Simulation summary

[SCAN] SnSb2Se2Te2 [R-3m] (remark: doubtful: it includes the strain energy of another functional's geometry): enthalpy of formation = -0.10 eV atom⁻¹
[r²SCAN+D4] Ga₃In₅P₃Sb₅ [Pm] (remark: doubtful: it includes the strain energy of another functional's geometry): enthalpy of formation = -0.21 eV atom⁻¹